{"formula": "BaVHO2", "sg": "Cmcm", "xc": "r²SCANh", "r2SCANh band gap [eV]": 1.78, "difference between the direct and fundamental band gaps (r2SCANh) [eV]": 0.28}